{"formula": "Cu4AgU", "sg": "#216", "xc": "DFT-LDA", "remark": "not the ground state; doubtful: the run may have ended in a false, metastable or unconverged electronic or spin state", "density of states within about 0.4 eV of the Fermi level [states/eV per atom]": 2.539, "largest spin moment on one atom [μB]": 0.000}
{"formula": "ordered Mg0.25Zn0.75Cu", "sg": "#123", "case": "Ga atom occupying a Zn lattice site (site 3 of 3), site fraction 1/12", "xc": "vdW-DF-cx", "density of states within about 0.4 eV of the Fermi level [states/eV per atom]": 0.251}
{"formula": "Mg4BaGe2Si", "sg": "#123", "case": "neutral vacant Si site, 32 atoms/cell", "xc": "GGA-PBEsol", "density of states within about 0.4 eV of the Fermi level [states/eV per atom]": 0.271}
{"formula": "In2MnTi6", "sg": "#189", "xc": "GGA-PBEsol", "density of states within about 0.4 eV of the Fermi level [states/eV per atom]": 1.139}
{"formula": "SnAuSb2", "sg": "#122", "xc": "HSE06 hybrid DFT", "density of states within about 0.4 eV of the Fermi level [states/eV per atom]": 0.395}
{"formula": "Al6TaTi5", "sg": "#65", "case": "neutral vacant Ti site (next to 8 Al and 4 Ti), 36 atoms/cell", "xc": "DFT-LDA", "density of states within about 0.4 eV of the Fermi level [states/eV per atom]": 0.836}
{"formula": "TiTaCo2Al4", "sg": "Pmm2", "case": "neutral Ti vacancy, 32-atom cell", "xc": "r²SCAN+rVV10", "density of states within about 0.4 eV of the Fermi level [states/eV per atom]": 0.552}
{"formula": "Nb2C", "sg": "P-3m1", "case": "As substituting for Nb, 1 in 18", "xc": "BLYP", "density of states within about 0.4 eV of the Fermi level [states/eV per atom]": 0.453}
{"formula": "Cu3Ca2Ge", "sg": "#194", "case": "neutral vacant Ca site, 36 atoms/cell", "xc": "HSE06 hybrid DFT", "density of states within about 0.4 eV of the Fermi level [states/eV per atom]": 0.292}
{"formula": "Ga4Pd2RhBa", "sg": "#166", "xc": "HSE06 hybrid DFT", "density of states within about 0.4 eV of the Fermi level [states/eV per atom]": 0.350}
{"formula": "YIrAl4Si2", "sg": "P4/mmm", "xc": "GGA-PBEsol", "density of states within about 0.4 eV of the Fermi level [states/eV per atom]": 0.324}
{"formula": "ordered In0.8Ga0.2", "sg": "#2", "xc": "DFT-LDA", "density of states within about 0.4 eV of the Fermi level [states/eV per atom]": 0.422}
{"formula": "Sn4TaSe10", "sg": "#164", "xc": "HSE06+D3(BJ)", "remark": "doubtful: the cell's symmetry or starting geometry may have kept it from a lower structure", "density of states within about 0.4 eV of the Fermi level [states/eV per atom]": 0.169}
{"formula": "Fe6Ga2B", "sg": "P31m", "case": "Sn substituting for Ga, 1 in 6", "xc": "GGA-PBEsol", "density of states within about 0.4 eV of the Fermi level [states/eV per atom]": 0.737, "spin polarisation near the Fermi level [%]": -36.64, "net spin moment of the cell [μB]": 38.33, "largest spin moment on one atom [μB]": 2.368}
{"formula": "FeYC", "sg": "#131", "xc": "DFT-LDA", "density of states within about 0.4 eV of the Fermi level [states/eV per atom]": 0.800, "spin polarisation near the Fermi level [%]": -41.38, "largest spin moment on one atom [μB]": 1.453}
{"formula": "SnCr4", "sg": "#87", "xc": "GGA-PBEsol", "density of states within about 0.4 eV of the Fermi level [states/eV per atom]": 0.750}
{"formula": "Pd8PtSr3", "sg": "#12", "xc": "HSE06 hybrid DFT", "density of states within about 0.4 eV of the Fermi level [states/eV per atom]": 0.465}
{"formula": "Co6IrTa", "sg": "#123", "xc": "EV93", "density of states within about 0.4 eV of the Fermi level [states/eV per atom]": 1.160, "spin polarisation near the Fermi level [%]": -35.55, "largest spin moment on one atom [μB]": 1.468}
{"formula": "Zn2Zr3Sc2", "sg": "#160", "case": "Mg atom occupying a Zn lattice site (next to 4 Sc, 3 Zn and 4 Zr), site fraction 1/8", "xc": "r²SCAN+D3(BJ)-ATM", "remark": "doubtful: the average over energy may be far from the value at the Fermi level itself, and can even change the other way", "density of states within about 0.4 eV of the Fermi level [states/eV per atom]": 0.670}
{"formula": "Nb2S", "sg": "C2/m", "case": "Cl substituting for S (site 1 of 2), 1 in 12", "xc": "optB88-vdW", "density of states within about 0.4 eV of the Fermi level [states/eV per atom]": 0.597}
{"formula": "Sc5Fe2Cu", "sg": "Fmmm", "case": "Au substituting for Cu, 1 in 4", "xc": "r2SCAN meta-GGA", "density of states within about 0.4 eV of the Fermi level [states/eV per atom]": 1.061}
{"formula": "Mg3Y3Pt2Al", "sg": "P31m", "xc": "WC", "density of states within about 0.4 eV of the Fermi level [states/eV per atom]": 0.686}
{"formula": "Co4Pt3CuO8", "sg": "#166", "xc": "r2SCAN meta-GGA", "remark": "doubtful", "density of states within about 0.4 eV of the Fermi level [states/eV per atom]": 0.204}
{"formula": "Pd8As2P", "sg": "C2/m", "xc": "optB88-vdW", "density of states within about 0.4 eV of the Fermi level [states/eV per atom]": 0.361}
{"formula": "CoFeMn6", "sg": "#123", "case": "Cu atom occupying a Co lattice site, site fraction 1/4", "xc": "GGA-PBEsol", "remark": "doubtful", "density of states within about 0.4 eV of the Fermi level [states/eV per atom]": 1.137, "spin polarisation near the Fermi level [%]": 8.66, "net spin moment of the cell [μB]": 3.396, "largest spin moment on one atom [μB]": 1.693}
{"formula": "Co4RhNb", "sg": "#216", "xc": "GGA-PBEsol", "density of states within about 0.4 eV of the Fermi level [states/eV per atom]": 1.339, "spin polarisation near the Fermi level [%]": -52.18, "largest spin moment on one atom [μB]": 1.398}
{"formula": "SnWTa2S8", "sg": "#1", "case": "Se atom occupying a S lattice site (site 4 of 8), site fraction 1/16", "xc": "LDA (VWN)", "density of states within about 0.4 eV of the Fermi level [states/eV per atom]": 0.361}
{"formula": "Mg3PdGa2Al3", "sg": "P31m", "xc": "HSE12", "density of states within about 0.4 eV of the Fermi level [states/eV per atom]": 0.269}
{"formula": "dinickel germanide", "sg": "#189", "case": "Al atom occupying a Ge lattice site (site 1 of 2), site fraction 1/9", "xc": "GGA-PBEsol", "density of states within about 0.4 eV of the Fermi level [states/eV per atom]": 0.600}
{"formula": "RhFeBaP2", "sg": "#119", "case": "neutral Fe-on-Rh antisite defect, 25 atoms/cell", "xc": "r²SCAN+rVV10", "density of states within about 0.4 eV of the Fermi level [states/eV per atom]": 0.407}
{"formula": "L12 Pt3Sn", "sg": "Pm-3m", "xc": "WC", "density of states within about 0.4 eV of the Fermi level [states/eV per atom]": 0.348}
{"formula": "Sr3AlO", "sg": "Pm-3m", "xc": "OFR2", "density of states within about 0.4 eV of the Fermi level [states/eV per atom]": 0.683}